Task: estimate the TASK on r²SCAN geometries result for 4H-SiC (P63mc) with In on 1.56% of the Si sites (7.6×10²⁰ cm⁻³) (periodic array of neutral dopants, site beside 4 C (hexagonal), at the undoped r2SCAN lattice, site symmetry 3m, no spin-orbit coupling) (remark: not checked against measurements; another form is close in energy, and other methods may prefer it; its carriers are neither clearly free nor bound).
Answer: host-core-aligned shift of the conduction band minimum (CBM) with doping 0.055 eV, retained spectral weight at the conduction band minimum (CBM) 98 %, proportion of the CBM wavefunction residing on In 0.9 % and difference in conduction band edge energy between spin channels (minority minus majority) 0.001 eV